Task: estimate the r2SCAN result for Ba3NbFe2S9 [P-3m1] (at 1 GPa).
Answer: lattice constant a 6.750 Å, lattice constant c 8.330 Å, density 4.572 g/cm³, mean distance to the nearest neighbour 2.583 Å, shortest distance from Fe to its first shell of neighbours 2.341 Å and longest distance from Fe to its first shell of neighbours 2.415 Å

Q: What does r2SCAN give for Ru3GaGe2 [P6/mmm] (P6/mmm order with 60% unlike pairs)?
A: The lattice constant a is 5.403 Å, the lattice constant c is 3.927 Å, the density is 8.666 g/cm³ and the mean distance to the nearest neighbour is 2.540 Å.

Task: estimate the r2SCAN result for AuCu2Li [I-4m2].
Answer: lattice constant a 3.751 Å, lattice constant c 7.471 Å, density 10.46 g/cm³, mean distance to the nearest neighbour 2.647 Å, shortest distance from Au to its first shell of neighbours 2.647 Å and longest distance from Au to its first shell of neighbours 2.652 Å

Task: estimate the r2SCAN result for Ag2Cu4Pt [Imm2, No. 44] ([100] axis strained uniaxially by +2.4%).
Answer: lattice constant a 2.829 Å, lattice constant b 3.482 Å, lattice constant c 19.66 Å, density 11.41 g/cm³, mean distance to the nearest neighbour 2.582 Å and shortest distance from Ag to its first shell of neighbours 2.654 Å

Task: estimate the r2SCAN result for AuBiTe [C2/c, No. 15].
Answer: lattice constant a 12.29 Å, lattice constant b 4.686 Å, lattice constant c 12.83 Å, density 10.01 g/cm³, mean distance to the nearest neighbour 2.769 Å and β of the conventional cell 106.6 °

Task: estimate the r2SCAN result for ordered Hg0.6Zn0.4Se [Cm, No. 8].
Answer: lattice constant a 14.02 Å, lattice constant b 4.204 Å, lattice constant c 10.36 Å, density 7.031 g/cm³, mean distance to the nearest neighbour 2.519 Å and β of the conventional cell 119.3 °

Q: What does r2SCAN give for Mo5NbW4 [P4/mmm, No. 123] ([001] axis strained uniaxially by +1%)?
A: The lattice constant a is 3.165 Å, the lattice constant c is 16.04 Å, the density is 13.52 g/cm³, the mean distance to the nearest neighbour is 2.745 Å, the shortest distance from W to its first shell of neighbours is 2.735 Å and the longest distance from W to its first shell of neighbours is 2.755 Å.

Task: estimate the HSE06 result for MgZn5Se2Te4 [P3m1] (+1.5% uniaxial strain along [1-100]).
Answer: lattice constant a 4.307 Å, lattice constant c 21.05 Å, density 5.059 g/cm³, mean distance to the nearest neighbour 2.586 Å, shortest distance from Te to its first shell of neighbours 2.637 Å and longest distance from Te to its first shell of neighbours 2.795 Å